formula & space group & theory & volume [Å³/atom] \\
\hline
CaSiAs$_2$ & I$\bar{4}$2d & DFT-r2SCAN & 24.1 \\
Al$_3$AgAs$_2$Te$_2$ & P$\bar{4}$m2 & r2SCAN+rVV10 & 26.3 \\
BaSr3Sc2Ta2O12 & Pn-3 & DFT-r2SCAN & 13.3 \\
LaCa$_2$Na$_5$N$_2$ & P3m1 & vdW-DF-cx & 29.0 \\
CsBi3Ge2As6O24 & P-3 & DFT-r2SCAN & 12.8 \\
Bi2Se2S & Pnma & DFT-r2SCAN & 28.8 \\
CaSi7As2 & Amm2 & DFT-r2SCAN & 21.5 \\
NaNbSiO5 & Pnma & DFT-r2SCAN & 12.5 \\
Zn$_3$Hg$_2$Se$_3$ & Pmm2 & r2SCAN+rVV10 & 23.8 \\
Lu2CuMnO6 & P21/c & r2SCAN+U & 10.6 \\
CuNb$_2$Hf & P4$_2$/mmc & DFT-r2SCAN & 17.4 \\
Be$_4$RuCo$_3$ & Fmm2 & DFT-r2SCAN & 9.4 \\